Calculated properties

fivefold site of ScF$_3$(100), top Sc atom (originally bonded to 5 F) carrying 3 acnac (the surface has 3 F fewer; acnac = 4-iminopent-2-en-2-olate), cell area 1.62 nm² / r2SCAN+rVV10 (remark: a state may be metastable; crowded by its periodic images; includes a rearrangement of the surface) / Bader charge of the Sc atom 2.15 e / total Bader charge of the ligands -1.85 e / outward displacement of the Sc atom 1.51 Å / length of the Sc atom's shortest bond to the surface 1.99 Å / number of the Sc atom's remaining bonds to the surface 2
substitutional tin on an molybdenum site in a-MoN, site average / RPBE on r2SCAN geometries (remark: not checked against measurements; a learned potential made the glass; other atoms move most in some hops; sites were chosen for an easy hop of the host's atom) / barrier to hop into a neighbouring Mo vacancy 0.49 eV
zinc-blende SiGe (F-43m), Hg on Si's site, an ordered alloy, charge -1, spin 1/2, about Cs symmetry, nucleus: Si with 4 Ge at 2.38 to 2.41 Å, 6.2 Å from the atom with the most spin / PBEsol on HSE06 geometries (remark: sensitive to the k-mesh) / net spin on the atom (in its Voronoi cell) 0.020 electrons
bixbyite In$_2$O$_3$, Ag on the In site, at the In site with 6 O neighbors (average distance 2.18 Å), spin moment 0 μB in the +2 charge state and 1 μB in the +1 charge state / DD-r2SCAN (remark: a lower electronic state was found; such values missed their lab check) / vertical emission energy if radiative (electron capture at charge +2) 1.68 eV
non-crystalline Al$_2$O$_3$ layer over a non-crystalline InGaZnO$_4$ underlayer, added Sn atom (bonded to 5 O at 1.96 to 2.13 Å; 0.5 Å into the amorphous InGaZnO4 from the interface) at Sn on Ga's site with added H (charge +2; 1.1 Å into the amorphous InGaZnO4 from the interface) in a stack / HSE06 hybrid DFT (remark: one small model of the interface; includes a wider rearrangement of the stack) / intrinsic-atomic-orbital (IAO) charge of Sn (ground state) 1.77 e
shorted Hf$_{0.5}$Zr$_{0.5}$O$_2$ FeCAP (Pca21 phase, (001) orientation) with RuAl(110) on both sides, 8 cation planes, ordered alloy, strained CsCl-type RuAl (film lattice), abrupt monodomain, P vs cubic fluorite, +1/2 F per outermost cation at the top interface, P toward the top interface / HSE06 band edges on the r2SCAN+rVV10 line-up (remark: this method missed its lab check) / electron barrier (interface that the polarization points away from) 2.12 eV / electron barrier (interface that the polarization points toward) 2.60 eV / hole barrier (interface that the polarization points away from) 3.65 eV / hole barrier (interface that the polarization points toward) 3.16 eV
ZnO (wurtzite), Cd content 25% of cation sites, (0001) film, equibiaxial strain -3%, one SQS realization, cell contents Zn$_{36}$Cd$_{12}$O$_{48}$ / r2SCAN+rVV10 (remark: not checked against measurements) / longitudinal sound speed along c at open circuit 6.42 km/s
zinc-blende GaP (F-43m), Mo on Ga's site, in its lowest form at each charge / HSE06 hybrid DFT (remark: not checked against measurements) / isotropic principal value of the elastic dipole (positive if it expands the crystal) (charge +1, Fermi level at the valence band top) 2.3 eV
β-Ga$_2$O$_3$, H interstitial next to the O self-interstitial, μ$_{tot}$(q = 0) = 1 μB, μ$_{tot}$(q = -1) = 0 μB, q = 0 in a metastable atomic configuration / HSE06 hybrid DFT (remark: one charge is never the lowest (negative U); the carrier changes its orbital on the way; such barriers missed their lab check, and real ones can be far lower) / classical capture barrier from the configuration-coordinate curves (electron capture at charge 0) 0.00 eV / Marcus capture barrier (electron capture at charge 0) 0.04 eV
gaseous CF2C(OH)CHC(CF3)OH, 10 Pa in 100 Pa of N2 / unimolecular rate theory on PBE0-D3(BJ) (remark: the same calculation in ωB97M-V missed its lab check on main-group rates; faster routes may be missing) / log10 of the total one-step unimolecular decomposition rate in s⁻¹ (100 °C) -12.8 / log10 of the total one-step unimolecular decomposition rate in s⁻¹ (200 °C) -7.2 / log10 of the total one-step unimolecular decomposition rate in s⁻¹ (300 °C) -3.6 / log10 of the total one-step unimolecular decomposition rate in s⁻¹ (400 °C) -1.0 / temperature at which the total one-step unimolecular decomposition rate reaches 0.01 s⁻¹ 360 °C
Ti-doped polar orthorhombic HfO$_2$ (Pca2₁) with Ti on 6.25% of cation sites, Hf$_{30}$Ti$_2$O$_{64}$ SQS (one configuration), (111) film strained biaxially by -2%, collective polarization reversal with role reversal of polar and spacer layers / r2SCAN+rVV10 (remark: this method missed its lab check; real films switch at far lower fields) / intrinsic coercive field from the path's steepest slope (forward) 13.8 MV/cm / intrinsic coercive field from the path's steepest slope (backward) 12.0 MV/cm
clean (111) surface of iridium, C atom (bonded to H and 2 C, and to Ir of the surface; C-C 1.44 to 1.48 Å, C-surface Ir 2.23 Å) of intact adsorbed RuCp2, surface concentration Γ = 0.98 nm⁻² / PBEsol ΔSCF on r2SCAN+rVV10 geometries (remark: not checked against measurements; partly dissociated, with a bond stretched by over 18%; at best metastable, as a reacted form is lower) / core-level C 1s binding-energy shift (relative to C bonded to H, 2 C and Ru in gaseous RuCp2, after adding the adsorbate-free surface's work function) -0.25 eV
the gas-phase silylation Pt(MeCp)(CH3)3 + SiHCl3 → Pt(SiCl3)(MeCp)(CH3)2 + CH4 / ωB97X-D3(BJ) / Pt-Si distance (new bond in the first product) 2.25 Å / Pt-Si Mayer bond order (new bond in the first product) 0.96 / Hirshfeld charge on the Pt in the first product 0.40 e / H-C distance (new bond in the second product) 1.10 Å / H-C Mayer bond order (new bond in the second product) 1.00
aqueous cleavage of the Si-B bond of SiF3-BH3⁻ (a cluster model of boron-doped silicon) by F⁻, explicit solvation by 3 further H2O, 1 mol dm⁻³ etchant, by an associative mechanism / PBE0-D3(BJ)/SMD//B3LYP-D4 (remark: this method missed its lab check; continuum solvation is poor at so high a charge) / Gibbs energy barrier at 25 °C (largest rise from the reactants or any minimum reached first) 134.3 kJ/mol / log10 of the Eyring rate per bond in s⁻¹ (25 °C, 1 mol/L of etchant) -10.7
F atom transfer from adsorbed SiF$_2$N(CH$_3$)$_2$ to the Si-terminated Mo$_5$Si$_3$(110) surface, leaving SiFN(CH$_3$)$_2$* / harmonic transition-state theory on rev-vdW-DF2 (remark: this method missed its lab check on barriers) / log10 of the forward rate constant in s⁻¹ (200 °C) 5.3 / log10 of the forward rate constant in s⁻¹ (300 °C) 6.9 / log10 of the forward rate constant in s⁻¹ (400 °C) 8.0 / log10 of the backward rate constant in s⁻¹ (300 °C, per site at unit coverages) 8.9
clean (110) surface of tantalum, surface Ta atom (bonded to 10 Ta, and to 3 C of the adsorbate; 0.2 Å above the adsorbate-free surface's top heavy atom) beside the adsorbed product of the step RuCp2 → Ru(C5H5)* + C5H5*, surface concentration Γ = 0.81 nm⁻² / r2SCAN+rVV10 (remark: the product may have lower forms) / shortest bond length Ta-Ta 2.81 Å / longest bond length Ta-Ta 3.53 Å / shortest bond length Ta-C (to the adsorbate) 2.22 Å / longest bond length Ta-C (to the adsorbate) 2.46 Å